K2NaH2F [Cm, no. 8] (biaxially strained by +2.4% in the (001) plane, cell otherwise fixed) was studied in r2SCAN, where its average nearest-neighbor distance ⟨d_NN⟩ equals 2.563 Å, its shortest K–neighbor distance in the first coordination shell equals 2.589 Å and its d_max from K to its first coordination shell equals 2.888 Å. Within r2SCAN+rVV10, ordered ZrSSe0.5Te0.5 [P3m1, no. 156] (at the lattice parameters of Pt2S2SeTe) is found to have an average nearest-neighbor distance ⟨d_NN⟩ of 2.578 Å and a mean bond length between the Zr site and its 6 nearest neighbours of 2.618 Å. AgCuCdSnSeS3 [P1, no. 1] (biaxially strained by +3% in the (010) plane, cell otherwise fixed) was studied in r2SCAN, where its average nearest-neighbor distance ⟨d_NN⟩ equals 2.453 Å, its shortest Sn–neighbor distance in the first coordination shell equals 2.476 Å and its d_max from Sn to its first coordination shell equals 2.584 Å. L10 FePt [P4/mmm, no. 123] (at the lattice parameters of RuPt) was studied in r2SCAN, where its average nearest-neighbor distance ⟨d_NN⟩ equals 2.712 Å and its mean bond length between the Fe site and its 12 nearest neighbours equals 2.728 Å. Nb4C3N [Cmmm] (on the lattice of Hf4C3N) was studied in r2SCAN, where its average nearest-neighbor distance ⟨d_NN⟩ equals 2.260 Å and its mean bond length between the Nb site and its 6 nearest neighbours equals 2.308 Å. zincblende MgSe (biaxially strained by +2.4% in the (111) plane, cell otherwise fixed) was studied in r2SCAN, where its average nearest-neighbor distance ⟨d_NN⟩ equals 2.603 Å, its shortest Se–neighbor distance in the first coordination shell equals 2.603 Å and its d_max from Se to its first coordination shell equals 2.621 Å. Within r2SCAN, RbLiGeF6 [P312, no. 149] ([0001]–[1-100] shear strain: +1.2%) is found to have an average nearest-neighbor distance ⟨d_NN⟩ of 1.937 Å, a shortest Li–neighbor distance in the first coordination shell of 2.029 Å and a d_max from Li to its first coordination shell of 2.031 Å. RbNiAsF6 [P3, no. 143] (at the lattice parameters of RbNiSbF6) was studied in HSE06, where its average nearest-neighbor distance ⟨d_NN⟩ equals 1.984 Å and its mean bond length between the As site and its 6 nearest neighbours equals 2.083 Å.